First-principles data

Task: estimate the RPBE on r2SCAN geometries result for Ta diffusion by exchange with a vacancy in Ru-Al compound RuAl [Pm-3m] (on the Al sublattice, in a pair with one Al vacancy) (remark: the same calculation in r2SCAN missed its lab check; the vacancy wasn't relaxed in its final electronic state).
Answer: activation energy of diffusion at a fixed vacancy concentration 3.80 eV

Task: estimate the optB86b-vdW on r2SCAN geometries result for Ru diffusion by exchange with a vacancy in TiN (titanium nitride) [Fm-3m] (on the N sublattice, in a pair with one N vacancy) (remark: the same calculation in r2SCAN missed its lab check).
Answer: activation energy of diffusion at a fixed vacancy concentration 2.72 eV

Q: What does PBEsol on r2SCAN geometries give for Ru diffusion by exchange with a vacancy in TaN (tantalum nitride) [P-6m2] (on the Ta sublattice, in a pair with one Ta vacancy) (remark: the same calculation in r2SCAN missed its lab check)?
A: The activation energy of diffusion at a fixed vacancy concentration is 2.60 eV.

Q: What does r²SCAN give for Zn diffusion by exchange with a vacancy in HfN (hafnium nitride) [Fm-3m] (on the Hf sublattice, in a pair with one Hf vacancy) (remark: this method missed its lab check)?
A: The activation energy of diffusion at a fixed vacancy concentration is 3.76 eV.

Task: estimate the optB86b-vdW on r2SCAN geometries result for W migration by the vacancy mechanism in TiC [Fm-3m] (on Ti's site, paired with a vacancy of Ti) (remark: the same calculation in r2SCAN missed its lab check; a lower, disordered structure isn't counted; a lower path may be missing).
Answer: activation energy of diffusion at a fixed vacancy concentration 5.38 eV

Task: estimate the optB86b-vdW on r2SCAN geometries result for Ni migration by the vacancy mechanism in Ta2C [P-3m1] (on Ta's site, paired with a vacancy of Ta) (remark: the same calculation in r2SCAN missed its lab check).
Answer: activation energy of diffusion at a fixed vacancy concentration 2.37 eV

Task: estimate the PBEsol on r2SCAN geometries result for Cu diffusion by exchange with a vacancy in WC (tungsten carbide) [P-6m2] (on the C sublattice, in a pair with one C vacancy) (remark: the same calculation in r2SCAN missed its lab check).
Answer: activation energy of diffusion at a fixed vacancy concentration 2.17 eV

Task: estimate the PBEsol on r2SCAN geometries result for Pd diffusion by exchange with a vacancy in Ni-Al compound NiAl [Pm-3m] (on the Al sublattice, in a pair with one Al vacancy) (remark: the same calculation in r2SCAN missed its lab check; an upper bound).
Answer: activation energy of diffusion at a fixed vacancy concentration 2.03 eV

Q: What does PBEsol on r2SCAN geometries give for Pt migration by the vacancy mechanism in ZrN [Fm-3m] (on N's site, paired with a vacancy of N) (remark: the same calculation in r2SCAN missed its lab check)?
A: The activation energy of diffusion at a fixed vacancy concentration is 3.52 eV.

Q: What does RPBE on r2SCAN geometries give for Mo diffusion by exchange with a vacancy in ZrB2 (zirconium boride) [P6/mmm] (on the Zr sublattice, in a pair with one Zr vacancy) (remark: the same calculation in r2SCAN missed its lab check; may not be converged with the cell's size)?
A: The activation energy of diffusion at a fixed vacancy concentration is 5.64 eV.

Task: estimate the RPBE on r2SCAN geometries result for Ru diffusion by exchange with a vacancy in ZrC (zirconium carbide) [Fm-3m] (on the C sublattice, in a pair with one C vacancy) (remark: the same calculation in r2SCAN missed its lab check).
Answer: activation energy of diffusion at a fixed vacancy concentration 1.51 eV

Q: What does r²SCAN give for Ag migration by the vacancy mechanism in MoSi2 [I4/mmm] (on Si's site, paired with a vacancy of Si) (remark: this method missed its lab check; may not be converged with the cell's size)?
A: The activation energy of diffusion at a fixed vacancy concentration is 1.09 eV.